Simulation summary

Formula, Symmetry, Method, Remark, Result
Cu9Mg2Sc, R-3m, r2SCAN, -, Cu–Cu nearest-neighbor distance 2.43 Å; NN Sc–Cu separation 2.82 Å; NN Mg–Cu separation 2.84 Å
Ge4Sb2Te7, R-3m, r2SCAN+SOC, -, valence-band spin-splitting energy 0.00 meV; linear-in-k valence-band spin-splitting parameter 0.00 eV Å; conduction-band spin splitting 0.00 meV; spin-splitting parameter α of the conduction band 0.00 eV Å
C16H11ClN2OS2, P-1, r2SCAN+rVV10, -, electron effective mass m* 8.10 mₑ
Ir2PtRh, R3m, r2SCAN, -, number of 4d electrons per rhodium atom in filled states 8.2; centroid of the occupied Rh 4d PDOS (EF = 0) -3.04 eV; number of 5d electrons per iridium atom in filled states 7.8; centroid of the occupied Ir 5d PDOS (EF = 0) -3.97 eV; number of 5d electrons per platinum atom in filled states 8.9; centroid of the occupied Pt 5d PDOS (EF = 0) -3.90 eV
Ca3Ge2Zn2, C2/m, r2SCAN, -, volume-normalized absorption cross section of a small nanosphere in water (400–700 nm) 17 μm²/μm³; volume-normalized absorption cross section of a small nanosphere in water (700–1350 nm) 7.0 μm²/μm³
Ba4GaSi3, Pmm2, r2SCAN, -, mean atoms-in-molecules (AIM) basin volume for Ba 31.7 Å3; mean atoms-in-molecules (AIM) basin volume for Ga 32.9 Å3; mean atoms-in-molecules (AIM) basin volume for Si 34.0 Å3
CO3Tl2, C2/m, r2SCAN+rVV10, -, bulk modulus B 25 GPa
C17H11NdO11, P-1, r2SCAN+rVV10, 4f levels left out, energy above the convex hull 184 meV atom⁻¹; mass per unit volume 2.27 g/cc